Simulation summary

At the transition-state theory on optB88-vdW//r2SCAN+rVV10 (no better than guessing on published processes) level, the initial uptake of (cyclopentadienyl)tris(dimethylamido)hafnium after the inhibitor butyl(dimethylamino)dimethylsilane (100 Pa; a layer with a one-molecule gap in each cell wherever it stays) on W(110) (clean) vs. a-SiO₂ (4.1 OH nm⁻²) (precursor pressure of 10 Pa) (remark: r2SCAN+rVV10 missed its lab check on sticking probabilities; first steps on ideal surfaces, not a film's selectivity; one patch of a glass that a learned potential made; the slab has a lower form; this approach missed its lab check on selectivity; uptake on SiO2 may be too high; uptake on W(110) is rough) shows a log10 of the uptake rate ratio of W(110) to SiO₂ at 150 °C of -0.5, a log10 of the uptake rate ratio of W(110) to SiO₂ at 250 °C of -2.3 and a log10 of the uptake rate ratio of W(110) to SiO₂ at 350 °C of -3.7.